Computed values

| formula | symmetry | case | theory | result |
|---|---|---|---|---|
| MgTe | R-3m | Bi substituting for Mg, 1 in 14 | rSCAN | total magnetic moment per cell 1 μB; maximum spin magnetic moment on a single atom 0.335 μB |
| orthorhombic NbTa$_{4}$Mo$_{4}$ | #44 | - | r²SCAN | DOS near E$_{F}$ (about ±0.4 eV) 0.757 states/eV per atom; NbMo$_{8}$–NbTa$_{8}$ mixing energy (I4/mmm endmembers as reference) -136.0 meV per atom |